Calculated properties

We ran hybrid DFT (HSE06) on Sr2MgWN4 (I-4, no. 82) and found that its calculated band gap is 3.75 eV. We ran DFT (r2SCAN) on MnAg2P2 (P-3m1, no. 164) and found that its calculated band gap is 0.00 eV. When RbNaAl2Te4 (I422, no. 97) is calculated with hybrid DFT (HSE06), the calculated band gap is 2.29 eV. When ZnAlSbSe (Pmn21, no. 31) is calculated with hybrid DFT (HSE06), the calculated band gap is 1.41 eV. We ran DD-r2SCANH with spin-orbit coupling on alpha-zirconium nitride iodide (Pmmn, no. 59) and found that its calculated band gap is 2.48 eV. We ran DFT (r2SCAN) on CaAl2Se4 (Fddd, no. 70) and found that its calculated band gap is 3.44 eV. We ran hybrid DFT (HSE06) on K2P3 (Fmmm, no. 69) and found that its calculated band gap is 1.28 eV. When BaMgSi (P4/nmm, no. 129) is calculated with r2SCAN+rVV10, the calculated band gap is 0.00 eV.